1. trigonal Ga5ScN6 (No. 156), As_N center (site 2 of 6), sublattice concentration 1/18: DD-RSH-CAM computed widest band gap in the vicinity of the Fermi level 2.463 eV, computed energy gap between occupied and unoccupied states 2.463 eV
2. trigonal ZnHg2Mg3Te6 (No. 156), neutral Mg_Hg center (site 1 of 2), 36 atoms per supercell: mBJ computed widest band gap in the vicinity of the Fermi level 1.156 eV, computed energy gap between occupied and unoccupied states 1.156 eV
3. monoclinic BiAt (No. 12), Pb_Bi center (5-fold site), sublattice concentration 1/12: HSE06+D3(BJ) computed widest band gap in the vicinity of the Fermi level 0.290 eV, computed energy gap between occupied and unoccupied states 0.081 eV, largest on-site spin moment 0.229 μB
4. hexagonal ordered Rb2K0.5Na0.5Sb (No. 187), As_Sb center (next to 3 K and 8 Rb), sublattice concentration 1/8: HSE06 computed widest band gap in the vicinity of the Fermi level 0.657 eV, computed energy gap between occupied and unoccupied states 0.657 eV
5. orthorhombic ordered Mg0.5Zn0.5S (No. 33): evGW0@r2SCAN computed widest band gap in the vicinity of the Fermi level 4.724 eV, computed energy gap between occupied and unoccupied states 4.724 eV
6. hexagonal CrLiRbO4 (No. 173), Pt_Li center, sublattice concentration 1/6: HSE06 computed widest band gap in the vicinity of the Fermi level 2.505 eV, computed energy gap between occupied and unoccupied states 2.505 eV, net μ_spin per cell 1 μB, largest on-site spin moment 1.008 μB
7. tetragonal scheelite bismuth vanadium tetraoxide, Ti_V center, sublattice concentration 1/4: HSE06 computed widest band gap in the vicinity of the Fermi level 2.926 eV, computed energy gap between occupied and unoccupied states 0.000 eV
8. alpha-As2Te3 (C2/m), Co substituting for As (6-fold site), 1 in 12: CAM-B3LYP computed widest band gap in the vicinity of the Fermi level 3.595 eV, computed energy gap between occupied and unoccupied states 3.595 eV; vs expt.: undoped As2Te3 (C2/m): band gap = 1.0 eV (298 K)
9. tetragonal HgCuAgGeSe4 (No. 82), neutral Ag_Ge center, 32 atoms per supercell: HSE06 computed widest band gap in the vicinity of the Fermi level 0.217 eV, computed energy gap between occupied and unoccupied states 0.000 eV
10. Sn2O3 (C2/m), neutral Sn vacancy (3-fold site), 30-atom cell: optB88-vdW computed widest band gap in the vicinity of the Fermi level 0.955 eV, computed energy gap between occupied and unoccupied states 0.000 eV
11. enargite-type copper(I) tetrathiophosphate: r2SCAN+SOC computed widest band gap in the vicinity of the Fermi level 1.384 eV, computed energy gap between occupied and unoccupied states 1.384 eV
12. triclinic AlGa5P5As (No. 1), Te_P center (site 5 of 5), sublattice concentration 1/10: HSE06 computed widest band gap in the vicinity of the Fermi level 0.688 eV, computed energy gap between occupied and unoccupied states 0.000 eV
13. 2H-gallium monoarsenide: HSE06 computed widest band gap in the vicinity of the Fermi level 1.365 eV, computed energy gap between occupied and unoccupied states 1.365 eV; vs expt.: GaAs (sphalerite, F-43m): band gap = 1.43 eV (at Γ)
14. Sb6S2Te7 (C2/m), P substituting for Te (site 2 of 4), 1 in 21: HSE06 (remark: doubtful: the cells may differ in a second way, such as a distortion that only some of them made, so their differences needn't come from the stated change) computed widest band gap in the vicinity of the Fermi level 0.443 eV
15. monoclinic ordered In0.25Al0.75N (No. 4), neutral In_Al center (site 1 of 3), 32 atoms per supercell: HSE06 computed widest band gap in the vicinity of the Fermi level 3.721 eV, computed energy gap between occupied and unoccupied states 3.721 eV
16. Cd2Zn5S6Te (R3m), neutral Cu interstitial, 42-atom cell: LDA computed widest band gap in the vicinity of the Fermi level 0.364 eV, computed energy gap between occupied and unoccupied states 0.000 eV
17. monoclinic ordered In0.75Ga0.25S (No. 6), neutral V_In center (site 1 of 3), 32 atoms per supercell: HSE12s (remark: doubtful) computed widest band gap in the vicinity of the Fermi level 0.980 eV
18. rhombohedral zinc hexafluorostannate (No. 148): HSE06 computed widest band gap in the vicinity of the Fermi level 6.346 eV, computed energy gap between occupied and unoccupied states 6.346 eV
19. rhombohedral ZnCd5S6 (No. 146): GW (G0W0@r2SCAN) computed widest band gap in the vicinity of the Fermi level 2.374 eV, computed energy gap between occupied and unoccupied states 2.374 eV
20. triclinic ordered In0.25Ga0.75Te0.25Se0.75 (No. 1): HSE06+D3(BJ) computed widest band gap in the vicinity of the Fermi level 1.344 eV, computed energy gap between occupied and unoccupied states 1.344 eV
21. monoclinic hafnium triselenide (No. 11), C_Se center (site 1 of 3), sublattice concentration 1/24: r2SCAN+D3(BJ) computed widest band gap in the vicinity of the Fermi level 0.539 eV, computed energy gap between occupied and unoccupied states 0.539 eV; vs expt.: undoped HfSe3 (ZrSe3 type, P21/m): optical gap = 1.02 eV (diffuse reflectance spectroscopy)
22. Mg3ZnO4 (C2/m), neutral Zn vacancy, 32-atom cell: r2SCAN+D3(BJ)-ATM computed widest band gap in the vicinity of the Fermi level 3.285 eV, computed energy gap between occupied and unoccupied states 0.000 eV
23. stannite-type copper cobalt tin selenide, vanadium on the Sn site, sublattice concentration 1/4: HSE06 computed widest band gap in the vicinity of the Fermi level 0.596 eV, computed energy gap between occupied and unoccupied states 0.000 eV, net μ_spin per cell 1 μB, largest on-site spin moment 2.513 μB
24. monoclinic Al3Ga3P4Sb2 (No. 8), neutral Sb_P center (site 3 of 4), 36 atoms per supercell: MGGAC computed widest band gap in the vicinity of the Fermi level 1.502 eV, computed energy gap between occupied and unoccupied states 1.502 eV
25. tetragonal Sc2Sr2BaO6 (No. 139), Bi_Sr center, sublattice concentration 1/6: HSE06 (remark: doubtful) computed widest band gap in the vicinity of the Fermi level 2.468 eV, net μ_spin per cell 0.500 μB, largest on-site spin moment 0.245 μB
26. trigonal Zn3Se2Te (No. 156), As_Se center (site 1 of 4), sublattice concentration 1/16: HSE06 computed widest band gap in the vicinity of the Fermi level 1.667 eV, computed energy gap between occupied and unoccupied states 0.000 eV
27. monoclinic MgO8Cl2 (No. 14), S_Cl center, sublattice concentration 1/8: HSEsol computed widest band gap in the vicinity of the Fermi level 5.717 eV, computed energy gap between occupied and unoccupied states 2.446 eV, net μ_spin per cell 1 μB, largest on-site spin moment 0.537 μB
28. orthorhombic lithium metatantalate (No. 63), N_O center (next to 2 Li and 1 Ta), sublattice concentration 1/18: PBEsol computed widest band gap in the vicinity of the Fermi level 2.308 eV, computed energy gap between occupied and unoccupied states 0.686 eV; vs expt.: undoped LiTaO3 (R3c): band gap = 4.7 eV
29. LuScO3 (P63/mmc): r2SCAN computed widest band gap in the vicinity of the Fermi level 3.445 eV, computed energy gap between occupied and unoccupied states 3.445 eV
30. tetragonal ordered Ga0.8Al0.2Sb (No. 82), neutral V_Sb center (next to 4 Ga), 30 atoms per supercell: HSE06 computed widest band gap in the vicinity of the Fermi level 0.588 eV, computed energy gap between occupied and unoccupied states 0.000 eV; vs expt.: Ga0.8Al0.2Sb (alloy, F-43m): band gap = 0.94 eV (300 K, cast ingot, p-type 8.6e17 to 2.8e18 cm-3, optical)
31. tetragonal CdBa2H6 (No. 139), In_Cd center, sublattice concentration 1/5: HSE06 computed widest band gap in the vicinity of the Fermi level 1.956 eV, computed energy gap between occupied and unoccupied states 0.000 eV
32. CdAs2 (I4122), Li substituting for Cd, 1 in 8: TASK computed widest band gap in the vicinity of the Fermi level 1.244 eV, computed energy gap between occupied and unoccupied states 0.000 eV; vs expt.: undoped CdAs2 (tetragonal, I4122): band gap = 1.0 eV